Calculated properties

When In3YSb2Te6 (space group Cm, monoclinic) is calculated with optB88-vdW (remark: doubtful: it includes the strain energy of another functional's geometry), the E_mix (ref. InYTe2 and InSbTe2, both R3m) is 8.342 meV atom⁻¹.